Simulation summary

Within r²SCAN, Mn3P (Cmcm) (remark: not the ground state) is found to have a net spin moment of 2.18 μ_B/atom.
The Rh_Pt defect (next to 10 Pt and 2 Ru) in RuPt8 (I4/mmm) (1 in 24) was studied in HISS, where its density of electronic states g(E) within roughly 0.4 eV on either side of the Fermi level equals 0.902 states/eV per atom.
Within HSEsol, TaRhAl2 (P4/mmm) is found to have a theoretical bandgap of 0.00 eV.
Ti3Pd (Pm-3n) was studied in EV93, where its density of electronic states g(E) within roughly 0.4 eV on either side of the Fermi level equals 1.330 states/eV per atom.
Within r²SCAN, the B_C defect in Cs2MgFeC6N6 (Fm-3m) (1 in 12) is found to have a total spin moment m_s of the cell of 1 Bohr magnetons and a maximum local spin moment of 0.847 Bohr magnetons.
A slab model of the (110) surface of Ca5ZnIn4 (about 8 Å thick) was studied in HSE06, where its density of electronic states g(E) within roughly 0.2 eV on either side of the Fermi level equals 0.544 states/eV per atom.
Ag2HgSiS4 (Pmn2_1) was studied in GW (G₀W₀@PBE), where its theoretical bandgap equals 1.40 eV.
Within HSE06, Ti2GaC (R-3m) (remark: doubtful: it includes the strain energy of another functional's geometry) is found to have a formation energy per atom of -0.87 eV atom⁻¹.